{"formula": "Al-site S at the [1-10] symmetric tilt Σ3 (111) grain boundary in CsCl-type IrAl", "case": "one solute atom per 0.62 nm²", "xc": "RPBE", "remark": "not checked against measurements", "solute binding energy at the most stable site relative to a substitutional site in bulk IrAl, negative if bound [eV]": -1.49}
{"formula": "W_Ir substitutional defect at the coincidence interface between IrAl(110) and O-terminated SiO2(0001) (α-quartz)", "case": "one solute atom per 1.27 nm², matched at 10:6 surface cells, rotated by 0°, SiO2 strained by 1.4% and -0.6%", "xc": "r2SCAN meta-GGA", "remark": "not checked against measurements; an idealized interface, with no sites tried inside the SiO2; the partner has distorted; the host has moments that may be an artifact", "solute binding energy at the most stable site relative to a substitutional site in bulk IrAl, negative if bound [eV]": -3.13}